Calculated properties

According to PBEsol, P6 Ta5 (P6₃/mcm, No. 193) has a density ρ of 10.09 g/cm³, a mean NN distance of 2.485 Å, a lattice parameter along the a axis of 5.976 Å, a lattice constant c of 11.61 Å and an average P-site bond length (5 nearest neighbors) of 2.504 Å. At the rev-vdW-DF2 level, As1 Ge2 Sb1 Te5 (P3m1, No. 156) (-0.8% biaxial strain in the (0001) plane) shows a strain energy Es of 0.961 meV/atom and a mean biaxial stress (tension positive) of -0.676 GPa. At the PBE level, Cs2PtAuO6 (Fm-3m) shows a density ρ of 8.107 g/cm³, a mean NN distance of 2.213 Å, a lattice parameter along the a axis of 8.516 Å and an average first-shell bond length around the O site of 1.973 Å. According to PBE, fluorite-type Al₂Cu (Fm3̄m, No. 225) (at 10 GPa) has a calculated E_gap of 0.00 eV. Experimentally, Al2Cu (Al2Cu type, I4/mcm) at ambient pressure has a band gap of 0 eV (a metal, no gap).